CdMgSe2 [P3m1], (11-20) face, 10.7 Å film by PBEsol => mean NN distance 2.558 Å, film thickness (nucleus to nucleus) 9.005 Å, shortest interatomic distance 2.483 Å
AlO4Ta [C2/m] by PBE => calculated energy gap 4.1 eV